DFT results

According to DFT-r2SCAN, H interstitial in amorphous Sn-Zn-O (Sn:Zn = 1:1) (structure 4, 155 atoms per cell) (remark: a learned potential made the glass; not checked against measurements; the RPA puts such levels lower in energy) has an Ec − E(+1/-1) between the ground-state sites of the two charge states (q = -1: hydride only) of -1.19 eV and a depth of the thermodynamic transition level ε(+1/-1) below the CBM, using the most stable site for each charge of -0.77 eV.